Calculated properties

## niobium disilicide (NbSi$_{2}$) (P6$_{2}$22, hexagonal), freestanding 0.87-nm-diameter nanowire oriented along the [0001] direction, 27 atoms per repeat, as Nb9Si18
PBEsol on rescaled r2SCAN geometries results
remark: not checked against measurements; partly reconstructed from the ideal cut
E − E$_{bulk}$ per atom at 0 K: 0.996 eV atom⁻¹
(E − E$_{bulk}$)/A at 0 K (A the nominal surface area): 2.40 J/m^2

## Al3Zr (I4/mmm), free-standing 0.71 nm thick (110) film, D023 structure, 5 atomic layers, both faces Al-terminated
RPBE on rescaled r2SCAN geometries results
remark: not checked against measurements
formation energy per atom relative to the bulk compound at 0 K (chemical potential of excess atoms taken from aluminum metal): 0.358 eV atom⁻¹
excess energy per unit nominal surface area at 0 K with metallic aluminum as the reference for surplus atoms: 1.15 J/m^2

## Pd2Al3 (P-3m1), free-standing 0.44 nm diameter [10-10] nanowire, 7 atoms per repeat, as Al4Pd3
RPBE on rescaled r2SCAN geometries results
remark: not checked against measurements; partly reconstructed from the ideal cut; run without spin, though it may be magnetic
formation energy per atom relative to the bulk compound at 0 K (chemical potential of excess atoms taken from palladium metal): 1.103 eV atom⁻¹
excess energy per unit nominal surface area at 0 K with metallic palladium as the reference for surplus atoms: 1.19 J/m^2

## ditungsten nitride (W$_{2}$N) (I4$_{1}$/amd, tetragonal), freestanding 0.43-nm-thick (100)-oriented thin film, 2 atomic layers
RPBE on rescaled r2SCAN geometries results
remark: not checked against measurements
E − E$_{bulk}$ per atom at 0 K: 0.579 eV atom⁻¹
(E − E$_{bulk}$)/A at 0 K (A the nominal surface area): 1.62 J/m^2